Computed values

We ran LAK on r²SCAN geometries on an O atom (bonded to 2 In and 1 Ga; 2.72 Å from the defect) at an O vacancy holding one H (charge +1; as H on metal; the missing O was bonded to 1 In, 1 Ga and 1 Zn; nearest metals Zn at 1.8 Å, Ga at 2.2 Å, In at 2.2 Å, Ga at 3.2 Å and Zn at 3.7 Å) in low-density amorphous InGaZnO<sub>4</sub> (4.75 g/cm³) (remark: such values missed their lab check; a learned potential made the glass) and found that its quadrupole coupling C_Q of ¹⁷O is 3.85 MHz.